Simulation summary

compound	symmetry	system	theory	remark	result
La4O	Pm-3m	biaxially strained by -1.6% in the (110) plane	DFT (r2SCAN)	-	density of states within about 0.2 eV of the Fermi energy 1.049 states/eV per atom; strain energy Es 4.863 meV per atom; average in-plane stress (tensile positive) -1.680 GPa
MgCo	P4/mmm	-	DFT (r2SCAN)	without LO-TO splitting	highest-frequency Γ mode without LO–TO splitting 311 cm⁻¹
Hf4AlAsN2	P-6m2	-	DFT-PBEsol	-	ΔHf -1.25 eV atom⁻¹
BaAu2P2	I4/mmm	-	DFT (r2SCAN)	-	volume 21.3 Å³ per atom
RhPt3	P4/mmm	-	PET-OMAD-S (machine-learned potential)	-	volume 14.6 Å³ per atom
Au3InSnBi	R3	shear strain of +1.8% between the [11-20] and [1-100] directions	HISS+SOC	-	density of states within about 0.2 eV of the Fermi energy 0.297 states/eV per atom; strain energy Es 0.228 meV per atom; shear stress σs 0.160 GPa
LiYAuIn	F-43m	-	DFT-PBEsol	-	bulk modulus B 84 GPa
NbTi3Sb2P2	P3m1	+3% uniaxial strain along [0001]	DFT (r2SCAN)	-	unit-cell edge length a 3.621 Å; c 12.94 Å; calculated density 6.123 g/cm^3; average distance from each atom to its closest neighbor 2.549 Å; shortest center-to-vertex distance in the P coordination polyhedron 2.428 Å; distance from phosphorus to the furthest atom in its first coordination sphere 2.480 Å
BeCd3Te4	I-42m	-	DFT (r2SCAN)	-	lowest q = 0 optical phonon frequency ν_opt (minus sign if imaginary) 41.95 cm⁻¹; isotropic average of the lattice thermal conductivity tensor at 300 K 4.617 W/m·K; lattice thermal conductivity perpendicular to the c axis at 300 K 4.848 W/m·K; phonon thermal conductivity along the c-axis at 300 K 4.155 W/m·K; mean phonon thermal conductivity κph at 300 K, excluding phonon-isotope scattering 4.718 W/m·K
ZnHfN2	R-3m	-	DFT-PBEsol	-	lowest q = 0 optical phonon frequency ν_opt (minus sign if imaginary) 56.26 cm⁻¹; ⟨ε∞⟩ 9.035; long-wavelength index of refraction (isotropic average) 3.006; birefringence (ne − no) -0.301
YAgSe2	P212121	-	DFT-PBEsol	-	ΔHf -1.21 eV atom⁻¹
Al6As5Sb	P-4m2	-	DFT-PBEsol	without LO-TO splitting	highest-frequency Γ mode without LO–TO splitting 377 cm⁻¹
Cu2ScInS3Te	P1	-	DFT-PBEsol	doubtful	⟨ε∞⟩ 10.83; long-wavelength index of refraction (isotropic average) 3.291
BaMgGa3	I-4m2	-	DFT (r2SCAN)	-	lowest q = 0 optical phonon frequency ν_opt (minus sign if imaginary) 82.39 cm⁻¹
ordered Mg0.2Hg0.8Se	R3m	-	DFT-PBEsol	-	ΔHf -0.40 eV atom⁻¹
Ga2InAsS3	Cm	-	MGGAC	-	electron band mass 0.23 m0